compound	space group	case	theory	remark	result
SnO2	-	migration of the vanadium interstitial, rutile, q = +3, unpaired electrons: 2	r2SCAN meta-GGA	this method missed its lab check	migration barrier along [0 0 1] 0.77 eV
TlTaS3	Pnma	(100) surface, ending in Tl (out of TlS) over S, half a plane of S, Ta, TlS, S (out of TlS) and Ta, from the bulk band edges	HSE06 hybrid DFT	-	EA 3.58 eV